Computed values

Formula, Symmetry, Theory, Surface energy σ [J m⁻²]
(131) BaGaGePt4 surface, "Cmmm, no. 65", r²SCAN+rVV10, 1.18